crystal; system; functional; remark; transition-state energy for polarization switching, relative to the initial polar state [meV per formula unit]
polar orthorhombic (Pca21) HfO2 with Si on 3.12% of the cation sites and uncompensated vacancies on 1.56% of the O sites; stress-free, one quasi-random Hf31SiO63 cell, lowest unconstrained path found for polarization reversal in 32 formula units; r2SCAN+rVV10; "not checked against measurements; the saddle is unconfirmed; a path that begins at a vacancy wasn't tried"; 86.5